Simulation summary

orthorhombic Ag₅Ga₄ [Immm] by r2SCAN meta-GGA → D(EF) 0.30 per eV per atom
tetragonal LaEuRu₄Si₄ [P4/mmm] by r2SCAN meta-GGA → formation energy -0.88 eV atom⁻¹
monoclinic Li₃OsO₄ [P2/c] by HSE06 hybrid DFT → computed direct gap Eg^dir 2.72 eV
tetragonal Mn₂CoAu [P4/mmm] by r2SCAN meta-GGA → imaginary part of the interband dielectric function at 0.5 eV 30, imaginary part of the interband dielectric function at 0.75 eV 47, imaginary part of the interband dielectric function at 1 eV 45, imaginary part of the interband dielectric function at 1.25 eV 30, imaginary part of the interband dielectric function at 1.5 eV 26, imaginary part of the interband dielectric function at 2 eV 17
orthorhombic FrMgCoF₆ [Imma] by r²SCAN+U → volume per atom 15.3 Å³ per atom
cubic Pd₁₂CuB₄ [Im3̄] by r2SCAN meta-GGA → volume-normalised absorption cross-section of a small spherical particle in water over 400–700 nm 19 μm²/μm³, volume-normalised absorption cross-section of a small spherical particle in water over 700–1350 nm 6.1 μm²/μm³
monoclinic ScHfTa₂C₄ [P2/m] by r2SCAN meta-GGA → reflectance at 450 nm 41 %, reflectance at 550 nm 40 %, reflectance at 633 nm 36 %, reflectance at 650 nm 35 %
FrWCl6 [C2/c] by r²SCAN+U+rVV10 shifted to the HSE06 gap → computed E_onset − Eg 0.20 eV, direct absorption onset at α = 10 μm⁻¹ 2.68 eV, α_dir(589 nm) 0.40 per μm, ideal PCE at 0.5 μm absorber thickness (direct transitions only) 15.0 %
C14H10CuO4 [P21/c] by r²SCAN+rVV10 → average partial charge on copper by Bader partitioning 1.20 e, average partial charge on hydrogen by Bader partitioning 0.07 e, average partial charge on carbon by Bader partitioning 0.20 e, average partial charge on oxygen by Bader partitioning -1.17 e
Cs2Pb2Si2O7 [P-3m1] by r2SCAN meta-GGA → electric field gradient Vzz at Cs 4.50 ×10²¹ V/m², (Vxx − Vyy)/Vzz at the Cs site 0.00, abs(CQ) for Cs 0.373 MHz, highest-frequency Cs NQR line 0.080 MHz, electric field gradient Vzz at Pb -30.1 ×10²¹ V/m², (Vxx − Vyy)/Vzz at the Pb site 0.00
monoclinic Ba₅AlI₅ [C2/m] by r²SCAN+rVV10 → electric field gradient Vzz at Al 0.96 ×10²¹ V/m², (Vxx − Vyy)/Vzz at the Al site 0.57, abs(CQ) for Al 3.42 MHz, highest-frequency Al NQR line 0.970 MHz
monoclinic Ba₈SrGa₂ [C2/m] by r2SCAN meta-GGA → mean Bader atomic volume of barium 46.6 Å3, mean Bader atomic volume of strontium 77.5 Å3, mean Bader atomic volume of gallium 56.9 Å3